Calculated properties

compound & system & method & remark & result \\
\hline
an O vacancy with added 2 F near the interface of amorphous HfO2 on amorphous InGaZnO4 & 6.3 Å into the amorphous InGaZnO4 from interface 1 & DFT (r2SCAN) & one site in one model; a nearby site is lower; a lower state of another sort isn't counted; a lower structure may be missing; not checked against measurements & passivation reaction energy referenced to F$_2$ molecules, with the Fermi level at mid-gap of amorphous InGaZnO$_4$ (negative = exothermic) -6.01 eV; E$_{pass}$ for passivation with 2 HF molecules and H$_2$ evolution, negative if exothermic, E$_F$ = midgap of amorphous InGaZnO$_4$ -0.38 eV \\
O vacancy with 2 added F near the a-SiO$_2$/a-InGaZnO$_4$ interface (model 2) & a-InGaZnO$_4$ side of interface 1, d = 2.3 Å & HISS & one site in one model; the defect moves or rebonds away from this site; an unsure charge correction; a lower structure may be missing; not checked against measurements & passivation reaction energy referenced to F$_2$ molecules, with the Fermi level at mid-gap of amorphous InGaZnO$_4$ (negative = exothermic) -4.49 eV; E$_{pass}$ for passivation with 2 HF molecules and H$_2$ evolution, negative if exothermic, E$_F$ = midgap of amorphous InGaZnO$_4$ 1.59 eV \\
regular Si-Si bond with added F near the interface of nitrided SiO2 on Si(001) & 1.2 Å deep in Si, measured from interface 1 & HISS & one site in one model; not checked against measurements & ΔE$_{pass}$ (molecular F$_2$ reference, E$_F$ at Si midgap, negative if exothermic) -3.65 eV; E(products) − E(reactants) for passivation by HF yielding 1/2 H$_2$, with ε$_F$ at silicon midgap -0.61 eV \\
extra F atom at the dangling bond of a Si atom bound to three C atoms near the interface in model 3 of SiO$_2$ on the (0001) and (000-1) faces of 4H-SiC & at a depth of 0.7 Å in 4H-SiC, measured from interface 1 between its Si face (0001) and SiO$_2$ & HISS & one site in one model; the site was built around H, so may be tight; a lower structure may be missing; not checked against measurements & ΔE$_r$ for passivation at E$_F$ = (E$_c$ + E$_v$)/2 of 4H-SiC (atoms exchanged with F$_2$ molecules, negative = exothermic) -5.95 eV; passivation reaction energy (negative if exothermic) from HF, releasing 1/2 H2 (Fermi level at mid-gap of 4H-SiC) -2.91 eV \\
defect complex V_O + 2 F near the heterointerface of an amorphous Al$_2$O$_3$ film on amorphous InGaZnO$_4$ & a-InGaZnO$_4$ side of interface 2, d = 1.6 Å & hybrid DFT (HSE06) & one site in one model; includes a wider rearrangement of the stack; a lower structure may be missing; not checked against measurements & passivation reaction energy referenced to F$_2$ molecules, with the Fermi level at mid-gap of amorphous InGaZnO$_4$ (negative = exothermic) -4.15 eV; E$_{pass}$ for passivation with 2 HF molecules and H$_2$ evolution, negative if exothermic, E$_F$ = midgap of amorphous InGaZnO$_4$ 1.66 eV \\